Simulation summary

| formula | space group | functional | remark | mixing enthalpy with respect to P-4m2 Sr2Ag3AlSn4 and P-4m2 Sr2Ag3GaSn4 [meV atom⁻¹] |
|---|---|---|---|---|
| Sr4Ag6AlGaSn8 | I-42m | DFT-r2SCAN | doubtful: the cell and its end members may not have kept one structure | 0.193 |